DFT results

Crystal & Symmetry & Theory & Result & experimental value \\
\hline
tetragonal zircon bismuth vanadate & - & DFT (r2SCAN) & electronic permittivity 5.34; ionic permittivity 45.5; refractive index 2.31; birefringence 0.321; reflectance below the gap 0.157; electronic polarisability 12.1 Å³ per formula unit & BiVO4 (phase not stated): refractive index = 2.45 (single crystal, at 670 nm, mean refractive index) \\
ZnPSeS2 & C2/m & hybrid DFT (HSE06) & electronic permittivity 6.09; refractive index 2.47; birefringence 0.562; reflectance below the gap 0.179; electronic polarisability 15.8 Å³ per formula unit & - \\